bare InAs(111)B-(2×2), reaction As2(g) → As2* (adsorption of a growth species), 1.92 nm² simulation cell
functional: r²SCAN+rVV10
remark: not checked against measurements; a bond of the slab itself opens
adsorption energy (negative if bound): -0.90 eV

clean InN(0001)-(2×2) surface with In adatoms, reaction GaH(g) → GaH* (adsorption of a growth species), 1.30 nm² simulation cell
functional: rev-vdW-DF2//r²SCAN+rVV10
remark: not checked against measurements; its electronic state is in doubt
adsorption energy (negative if bound): -2.39 eV

one CO molecule on free-standing monolayer 1H-MoS₂ with a vacancy of one Mo and all its six S neighbours
functional: RPBE-D3(0) on r²SCAN+rVV10 geometries
remark: r2SCAN+rVV10 missed its lab check on the few such cases measured; the molecule can also react with the sheet
adsorption energy (in its physisorption well, negative if bound): -0.169 eV

one He atom on free-standing pristine monolayer 1H-MoTe2
functional: RPBE-D3(0) on r²SCAN+rVV10 geometries
remark: r2SCAN+rVV10 missed its lab check on the few such cases measured
adsorption energy (in its physisorption well, negative if bound): -0.028 eV
energy relative to the free gas (in its well within the opening): 3.45 eV

chemisorbed Cl on ferromagnetic Ni(111), 2.1 Cl/nm², most stable site
functional: RPBE on rescaled rev-vdW-DF2 geometries
remark: the same calculation in rev-vdW-DF2 missed its lab check on pure metals
adsorption energy (Cl taken from gaseous HCl minus ½ H2, negative if exothermic): -0.91 eV

clean GaAs (111)A substrate with the (2×2) surface structure, reaction InCH3(g) → InCH3* (adsorption of a growth species), 1.66 nm² simulation cell
functional: ωB97M-V//r²SCAN+rVV10
remark: not checked against measurements
adsorption energy (negative if bound): -0.84 eV

atomic phosphorus on Mo(111), 1.9 P/nm², most stable site
functional: BEEF-vdW on rescaled rev-vdW-DF2 geometries
remark: the same calculation in rev-vdW-DF2 missed its lab check on pure metals
adsorption energy (P taken from gaseous PH3 minus 3/2 H2, negative if exothermic): -2.44 eV

one N₂ molecule on unsupported graphene with a divacancy whose 4 dangling-bond sites are occupied by N in place of C
functional: RPBE-D3(0) on r²SCAN+rVV10 geometries
remark: r2SCAN+rVV10 missed its lab check on the few such cases measured
adsorption energy (in its physisorption well, negative if bound): -0.143 eV

P/CoSi₂(110) (Co–Si-terminated surface), 1.2 P/nm², most stable site
functional: rev-vdW-DF2
remark: this method missed its lab check on pure metals
adsorption energy (P taken from gaseous PH3 minus 3/2 H2, negative if exothermic): -0.99 eV